Simulation summary

With GGA-PBEsol, we obtain for LiPoO2Br (#11) a formation energy of -1.34 eV/atom.
With BEEF-vdW, we obtain for Pd4BiAs3 (#44) (remark: doubtful: it includes the strain energy of another functional's geometry) a formation energy of -0.26 eV/atom.